Simulation summary

Compound	Space group	Case	Method	Result
scandium gallium aluminum nitride Sc2Ga3AlN6	P3m1	point defect Ca_{Sc} (site 1 of 2), 25% Ca substitution	DFT-PBEsol	theoretical gap between filled and empty levels 0.000 eV
ordered Sn0.8Ge0.2SSe	P3m1	point defect Bi_{Sn} (site 4 of 4), 25% Bi substitution	DFT (LDA)	theoretical gap between filled and empty levels 0.000 eV
ordered Hf0.5Ti0.5S2	P-3m1	point defect Nb_{Ti}, substitution level 1/4	hybrid DFT (HSE06)	theoretical gap between filled and empty levels 0.000 eV
Si15Sb	F-43m	-	DFT (LDA)	theoretical gap between filled and empty levels 0.000 eV; theoretical widest gap near the Fermi level 0.266 eV
ordered Ge0.75Si0.25	P3m1	-	DFT-PBEsol	theoretical gap between filled and empty levels 0.000 eV
ordered BiSbSe0.5Te2.5	P-1	point defect Pb_{Bi}, substitution level 1/6	PBE+D3(BJ)	theoretical gap between filled and empty levels 0.000 eV
MgPbSn2O6	R3	N substituting for O (3-fold site), 1 in 18	PBE0	theoretical gap between filled and empty levels 1.900 eV; net spin moment of the cell 1 μB; largest spin moment on one atom 0.337 μB
sodium molybdenum sulfide NaMo3S3	P63/m	point defect Ag_{Na}, substitution level 1/4	DFT-PBE	theoretical gap between filled and empty levels 0.000 eV